Within DD-PBE0 on HSE06 geometries, an Y atom occupying a Sn lattice site in rutile SnO₂ in P4₂/mnm (charge 0, spin 1/2, about Cs symmetry, nucleus: Sn with 6 O at 2.03 to 2.08 Å, 4.96 Å from the atom with the most spin, mean of 2 alike) (remark: the isotropic part lacks core polarization) is found to have an isotropic ¹¹⁹Sn hyperfine coupling a of 12.3 MHz and an axial ¹¹⁹Sn hyperfine coupling b (A∥ = a + 2b) of -0.71 MHz.